nitrogen on the oxygen site near the interface of a-SiO2 on a-InGaZnO4, a-InGaZnO4 side of interface 2, d = 1.1 Å by HSE06 (remark: one site in one model; shallow levels aren't counted; the defect moves or rebonds away from this site; includes a wider rearrangement of the stack; a more oxidized form may be more stable; a charge that is stable in HSE06 wasn't tried in r2SCAN) → equilibrium charge state for EF = E_VBM of a-InGaZnO4 5 e, stable charge state with the Fermi level at the conduction band minimum of a-InGaZnO4 -1 e